Computed values

Q: What does PBEsol on r2SCAN geometries give for Sc replacing Ru at the I<sub>2</sub> fault, (0001) plane, in Ru [P6<sub>3</sub>/mmc] (remark: not checked against measurements)?
A: The ΔE<sub>seg</sub> (site adjacent to the fault plane, nearest position, negative = segregation favored) is -0.558 eV.